First-principles data

Q: What does r2SCAN+rVV10 on rescaled r2SCAN geometries give for S at an interstitial site in copper dialuminide (I4/mcm) (at 1 bar S<sub>2</sub>, assuming no compound formation) (remark: not checked against measurements)?
A: The log₁₀ c<sub>eq</sub> (dissolved S atoms per host atom, T = 400 °C) is -3.1 and the log₁₀ c<sub>eq</sub> (dissolved S atoms per host atom, T = 800 °C) is -3.9.

Q: What does PBEsol on rescaled r2SCAN geometries give for interstitial S in W (Im-3m) (under 1 bar each of H2S and H2, if no compound forms) (remark: not checked against measurements)?
A: The log₁₀ c<sub>eq</sub> (dissolved S atoms per host atom, T = 100 °C) is -81.0, the log₁₀ c<sub>eq</sub> (dissolved S atoms per host atom, T = 400 °C) is -46.0 and the log₁₀ c<sub>eq</sub> (dissolved S atoms per host atom, T = 800 °C) is -29.7.

Task: estimate the DFT (r2SCAN) result for the bound vacancy–sulfur pair in rhodium (Fm-3m) (equilibrium vacancies, 1 bar S<sub>2</sub>, compound formation excluded) (remark: not checked against measurements).
Answer: log₁₀ c<sub>eq</sub> (dissolved S atoms per host atom, T = 100 °C) -8.8, log₁₀ c<sub>eq</sub> (dissolved S atoms per host atom, T = 400 °C) -6.4 and log₁₀ c<sub>eq</sub> (dissolved S atoms per host atom, T = 800 °C) -5.2

Q: What does r2SCAN+rVV10 on rescaled r2SCAN geometries give for S at an interstitial site in scandium trialuminide (Pm-3m) (H<sub>2</sub>S and H<sub>2</sub> partial pressures of 1 bar each, compound formation neglected) (remark: not checked against measurements)?
A: The log₁₀ c<sub>eq</sub> (dissolved S atoms per host atom, T = 100 °C) is -30.2, the log₁₀ c<sub>eq</sub> (dissolved S atoms per host atom, T = 400 °C) is -17.5 and the log₁₀ c<sub>eq</sub> (dissolved S atoms per host atom, T = 800 °C) is -11.5.

Task: estimate the r2SCAN+rVV10 on rescaled r2SCAN geometries result for interstitial S in CoAl (Pm-3m) (under 1 bar each of H2S and H2, if no compound forms) (remark: not checked against measurements; run without spin, though r2SCAN would give the crystal moments; the small cell strains the interstitial, raising its energy).
Answer: log₁₀ c<sub>eq</sub> (dissolved S atoms per host atom, T = 100 °C) -84.2, log₁₀ c<sub>eq</sub> (dissolved S atoms per host atom, T = 400 °C) -47.7 and log₁₀ c<sub>eq</sub> (dissolved S atoms per host atom, T = 800 °C) -30.6

Q: What does RPBE on rescaled r2SCAN geometries give for the bound vacancy–sulfur pair in palladium (Fm-3m) (equilibrium vacancies, 1 bar S<sub>2</sub>, compound formation excluded) (remark: not checked against measurements; run without spin, though r2SCAN would give the crystal moments)?
A: The log₁₀ c<sub>eq</sub> (dissolved S atoms per host atom, T = 800 °C) is -2.3.

Q: What does PBEsol on rescaled r2SCAN geometries give for S at an interstitial site in molybdenum (Im-3m) (H<sub>2</sub>S and H<sub>2</sub> partial pressures of 1 bar each, compound formation neglected) (remark: not checked against measurements)?
A: The log₁₀ c<sub>eq</sub> (dissolved S atoms per host atom, T = 100 °C) is -54.6, the log₁₀ c<sub>eq</sub> (dissolved S atoms per host atom, T = 400 °C) is -31.4 and the log₁₀ c<sub>eq</sub> (dissolved S atoms per host atom, T = 800 °C) is -20.5.